{"formula": "Al2AsGaInPSb2", "sg": "#8", "xc": "DFT-PBEsol", "reciprocal of the direction-averaged inverse hole effective mass [m_0]": 0.128, "Hill-averaged shear modulus G_H [GPa]": 32.24, "Hill-averaged Young's modulus [GPa]": 82.02, "maximum phonon frequency at Γ (simulation cell) [1/cm]": 359.5, "excess enthalpy over a mechanical mixture of Cm InGa3AsPSb2 and Cm InAl3AsPSb2 [meV/atom]": 4.159}